Simulation summary

1. Y7Bi3O10Cl10 (Pm): DFT-r2SCAN r2SCAN electronic dielectric constant 4.21
2. Li2Mg2Hf3N6 (R-3m): DFT-r2SCAN mean atomic volume 10.7 Å³/atom
3. HfZr₂N₄ (Cmcm): DFT-HSE06 E_f -1.65 eV per atom
4. RbHf₃TiN₅ (R3m): DFT-r2SCAN modulus of elasticity in shear 108 GPa, elastic modulus 271 GPa